Ga$_4$Pt$_3$Ba [P4/mmm]; DFT (r2SCAN); interband ε2 (3 eV) 8.9; interband ε2 (5 eV) 6.3
Zn$_9$Pd$_2$Sr$_3$ [Immm]; DFT (r2SCAN); interband ε2 (0.5 eV) 95; interband ε2 (0.75 eV) 58; interband ε2 (1 eV) 36; interband ε2 (1.25 eV) 26; interband ε2 (1.5 eV) 22; interband ε2 (2 eV) 13
CsGaUO$_{10}$P$_2$ [P-1]; hybrid DFT (HSE06); theoretical least direct gap 4.61 eV; theoretical band gap with spin-orbit coupling 4.36 eV; theoretical least direct gap with spin-orbit coupling 4.36 eV
NiCu4Zn [C2/m]; DFT (r2SCAN); reflectance (450 nm) 62 %; reflectance (550 nm) 66 %; reflectance (633 nm) 67 %; reflectance (650 nm) 67 %
Cu$_4$MnHoP$_3$ [Pnma]; DFT (r2SCAN); nearest neighbours (Cu–P) 2.33 Å; nearest neighbours (Mn–P) 2.45 Å; nearest neighbours (Ho–P) 2.84 Å
Ga$_2$Ca$_3$N$_4$ [C2/m]; DFT (r2SCAN); mean Bader basin volume (Ca) 12.7 Å³; mean Bader basin volume (Ga) 11.4 Å³; mean Bader basin volume (N) 17.2 Å³
Al$_2$Zn [P-3m1]; DFT (r2SCAN); shear modulus 30.0 GPa; Young's modulus 81.0 GPa; Poisson ratio 0.35; density 4.26 g/cm³; hydrostatic bulk modulus 90.8 GPa; universal anisotropy index 0.00
Ni6PdAl [P4/mmm]; DFT (r2SCAN); permittivity at 633 nm (ε1) -12; permittivity at 633 nm (ε2) 21
PdNi$_3$Ti$_8$ [P4/mmm]; DFT (r2SCAN); resistivity times mean free path along worst axis 19.2 ×10⁻¹⁶ Ω m²
Mn4Ni15Sb [P4/mmm]; DFT (r2SCAN); sizes of spin moments (with spin-orbit coupling, Mn) 3.55 μB; net spin moment (with spin-orbit coupling) 22.84 μB per formula unit
Re$_2$PbO$_6$ [R-3m]; DFT (r2SCAN); states at Fermi level with spin-orbit coupling 0.32 per eV per atom
Mg2Rh3In3 [Immm]; DFT (r2SCAN); theoretical band gap 0.00 eV